Task: estimate the r2SCAN meta-GGA result for WC (I41md) (partner: Ni(001)).
Answer: work of adhesion at the interface with Ni(001) calculated with the r2SCAN functional 4.86 J/m2